Calculated properties

Ir_Si in alpha-quartz SiO2 (space group No. 154) (charge 0, spin 3/2, about C1 symmetry, nucleus: Ir with 4 O at 1.84 to 1.86 Å, part of the defect and with the most spin) was studied in PBEsol on HSE06 geometries (remark: transition-metal guests' couplings missed their lab check; the orbital term is left out, and may be large; the isotropic part lacks core polarization), where its axial ¹⁹³Ir hyperfine coupling b (A∥ = a + 2b) equals -2.02 MHz.